Calculations on hexagonal wurtzite GaN with 4.17% anion-site P doping (Ga48P2N46 periodic cell, no epitaxial constraint, relaxed lattice) with r2SCAN meta-GGA (remark: not checked against measurements) yield a square of the thickness-mode electromechanical coupling factor kt of 1.2 %.
Calculations on one magnesium atom on an unsupported, defect-free monolayer of GaSe (at its adsorption site) with r2SCAN+rVV10 (remark: this method missed its lab check) yield an absolute out-of-plane displacement from the sheet mid-plane of 5.22 Å.
Calculations on the gas-phase dissociative electron attachment e⁻ + AsHF → AsF + H⁻ with B2GP-PLYP-D3(BJ)//ωB97X-D3(BJ) (remark: not checked against measurements) yield a reaction threshold energy from thermochemistry at 0 K of 2.19 eV.
Calculations on Al migration by the vacancy mechanism in Au (space group Fm-3m) (path: the lowest for long-range travel, on Au's site, paired with a vacancy of Au) with RPBE (remark: a rival form or path lies close; the same calculation in PBEsol missed its lab check) yield a migration volume ΔVm = ∂Em/∂P of 3.6 Å³, a strain derivative of the migration barrier for biaxial strain in the (111) plane (tensile positive), minimum over orientations of -33 meV/%, a dE_m/dε for in-plane biaxial strain, (111) plane (ε > 0 in tension, max. over orientations) of 2 meV/%, a lowest (signed) strain coefficient of the migration energy among orientations, under uniaxial tension along [100] of -23 meV/% and a (∂Em/∂ε)_max over orientations, uniaxial stress along [100], tension positive of 8 meV/%.
Calculations on a C atom (in C3H9Si; bonded to 3 H and Si; one of 3 alike) of the adsorbed product of the step N-H* + SiMe3(NMe2) → N-SiMe3* + HNMe2 on (10-10)-oriented GaN whose outermost Ga atoms each carry one NH2 and whose outermost N atoms each carry one H (surface coverage 1.01 nm⁻²) with HSE06 ΔSCF on r2SCAN+rVV10 geometries (remark: not checked against measurements; the product may have lower forms) yield a C 1s core-level shift (CLS) from the C site with 3 H and one Si as nearest neighbors in an isolated DMATMS molecule of -1.39 eV.
Calculations on three-step thermal ALD of Ru on the Ru(0001) surface with sequential [RuCl2(CO)3]2, NH3 and H2 exposures (doses: 10 Pa for 2 s then 100 Pa for 10 s then 100 Pa for 10 s, with 5 s purges) with a mean-field microkinetic model on r2SCAN+rVV10//rev-vdW-DF2 (worse than guessing on published processes) (remark: this model missed its lab check; the model has no sink for the precursor's carbon, so any that stays limits growth; no growth of Ru; that may be false, as this functional puts deposition too far uphill) yield a net Ru atom uptake per ALD cycle at 100 °C of 0.00 atoms/nm².
With ωB97X-D3(BJ), we obtain for gaseous Fe(NO)2⁻ (doublet, anion of: dinitrosyliron) (remark: a species has a lower electronic state than the one used; the ion may have a lower form) a zero-point energy EZP of 0.325 eV, a minimum harmonic frequency ω_min of 62 cm⁻¹ and a highest harmonic frequency of 1731 cm⁻¹.
With r2SCAN ΔSCF on r2SCAN+rVV10 geometries, we obtain for a C atom (in C6H16NSi; bonded to 3 H and C; one of 4 alike) of reacted SiH3(NiPr2) (split into C6H16NSi (on O) and H (on Si)) on dried amorphous SiO2, with strained, exposed Si and 1.4 free OH per nm² (coverage 0.69 per nm²) (remark: not checked against measurements; one small patch, and a learned potential made the glass; the surface is metastable, as it has a lower form; other products may be lower) a chemical shift ΔEb of the carbon 1s binding energy relative to carbon bonded to 3 hydrogen atoms and to carbon in SiH3(NiPr2) vapour of -0.16 eV, a C 1s BE shift due to initial-state effects (ref. C bound to 3 H and C in SiH3(NiPr2) vapour) of 0.52 eV and a core-hole screening contribution to the C 1s binding energy shift with respect to C bound to 3 H and another C in gaseous SiH3(NiPr2) of -0.68 eV.
Calculations on the gas-phase reaction GaMe2(OiPr) + HF → GaMe2F + iPrOH with ωB97M(2)//PBE0-D3(BJ) (remark: not checked against measurements) yield a reaction enthalpy at 298 K of -34.2 kJ/mol.
Calculations on SiCl2CH3 adsorbed on the Si-terminated TaSi2(10-12) surface with optB88-vdW//rev-vdW-DF2 (remark: the same calculation in rev-vdW-DF2 missed its lab check) yield a formation energy w.r.t. CH4(g) + SiH4(g) + HCl(g) + H2(g) of -2.34 eV.
With HSE06 hybrid DFT, we obtain for diffusion of interstitial copper in θ-aluminum(III) oxide (path: the lowest for long-range travel along one line, charge +1) (remark: not checked against measurements) a ΔP_min, lowest principal value of the transition-state elastic dipole tensor less the orientational average of the ground-state one (P > 0 for expansion) of -0.9 eV, an intermediate principal component of the activation elastic dipole, saddle point minus orientation-averaged ground state (positive if it expands the crystal) of -0.8 eV and a maximum eigenvalue of the elastic dipole difference P_saddle − ⟨Pgs⟩, with ⟨ ⟩ the average over orientations (positive = expansive) of 0.0 eV.
With r2SCAN+rVV10, we obtain for an isolated Cu adatom at an Ti-alloyed A-type step edge on Cu(111) (Ti in alternate edge sites) (remark: the added element's arrangement is assumed) an energy change on moving from the terrace to the foot of the step of -0.722 eV.